LDA run on Si3CGe2 [Cm, #8], neutral Si-site vacancy (site 3 of 3), 36 atoms/cell finished: near-Fermi-level density of states (DOS, window half-width ≈ 0.4 eV) = 0.172 states/eV per atom
HSE12s run on Zr3MoRh2 [P-3m1, #164], Pd-on-Rh substitution (site 1 of 3), 1/12 substitution finished: near-Fermi-level density of states (DOS, window half-width ≈ 0.4 eV) = 0.440 states/eV per atom
r2SCAN+SOC run on UAgCu4 [F-43m, #216], In-on-Ag substitution, 25% In doping (remark: not the ground state) finished: near-Fermi-level density of states (DOS, window half-width ≈ 0.4 eV) = 0.720 states/eV per atom, total spin magnetic moment of the cell = 8.477 μ_B, maximum local spin moment = 2.121 μ_B, largest magnitude of the atomic orbital moment μL = 1.302 μ_B
HISS run on La2Ag2SiSn [P3m1, #156], neutral Si-site vacancy, 24 atoms/cell (remark: doubtful: the cells may differ in a second way, such as a distortion that only some of them made, so their differences needn't come from the stated change) finished: near-Fermi-level density of states (DOS, window half-width ≈ 0.4 eV) = 0.329 states/eV per atom